Calculated properties

crystal; space group; case; method; atomic volume [A^3/atom]
AlFrH8N4; No. 85; -; r²SCAN+rVV10; 10.5
Mo(Se1−xOx)2 (x = 0.0715); No. 160; random substitutional alloy; r²SCAN+rVV10; 20.3
Hf2Te3; R-3; -; r²SCAN+rVV10; 27.6
La2CoC; Immm; -; r²SCAN+rVV10; 24.3